Simulation summary

crystal; space group; functional; result
tellurium(IV) oxide; P-1; r2SCAN meta-GGA; nearest-neighbour Te–O distance 1.89 Å
TaFe2Ni; P4/mmm; r2SCAN meta-GGA; "nearest-neighbour Fe–Fe distance 2.58 Å; nearest-neighbour Ta–Ni distance 2.58 Å"
MgCrSi2O6; C2/c; r²SCAN+U; "nearest-neighbour Si–O distance 1.58 Å; nearest-neighbour Mg–O distance 1.96 Å; nearest-neighbour Cr–O distance 2.02 Å"
Ba6Sr5Mg; Immm; r2SCAN meta-GGA; "nearest-neighbour Ba–Mg distance 3.93 Å; nearest-neighbour Ba–Sr distance 4.09 Å"
cesium iron(III) diphosphate; P21/c; r²SCAN+U; "nearest-neighbour P–O distance 1.50 Å; nearest-neighbour Fe–O distance 1.99 Å; nearest-neighbour Cs–O distance 2.98 Å"
TiCu3Zn; Cmcm; r2SCAN meta-GGA; "nearest-neighbour Cu–Cu distance 2.47 Å; nearest-neighbour Ti–Cu distance 2.55 Å; nearest-neighbour Cu–Zn distance 2.56 Å"
Cs2Na(NH2)3; P42/m; r2SCAN meta-GGA; "nearest-neighbour N–H distance 1.02 Å; nearest-neighbour Na–N distance 2.39 Å; nearest-neighbour Cs–N distance 3.18 Å"
C15 LaMg2; Fd-3m; r2SCAN meta-GGA; "nearest-neighbour Mg–Mg distance 3.11 Å; nearest-neighbour La–Mg distance 3.64 Å"
Ca8Sb5As; I-4; r²SCAN+rVV10; "nearest-neighbour Ca–As distance 3.01 Å; nearest-neighbour Ca–Sb distance 3.13 Å"
Y2MgCu; Cmcm; r2SCAN meta-GGA; "nearest-neighbour Mg–Cu distance 2.73 Å; nearest-neighbour Y–Cu distance 2.91 Å"
Ac2ZnSnO6; P21/c; r2SCAN meta-GGA; "nearest-neighbour Sn–O distance 2.06 Å; nearest-neighbour Zn–O distance 2.11 Å; nearest-neighbour Ac–O distance 2.52 Å"
Zr3B4; Immm; r2SCAN meta-GGA; "nearest-neighbour B–B distance 1.86 Å; nearest-neighbour Zr–B distance 2.52 Å"